Calculated properties

tetragonal TiPt2Al in No. 123
functional: hybrid DFT (HSE06)
density of states within about 0.2 eV of the Fermi level: 0.349 states/eV per atom
mean Fermi velocity: 5.460 10⁵ m/s
Poisson's ratio (Hill average): 0.317
longitudinal speed of sound in a polycrystal: 5.005 km/s
transverse speed of sound in a polycrystal: 2.590 km/s
elastic Debye temperature: 352.9 K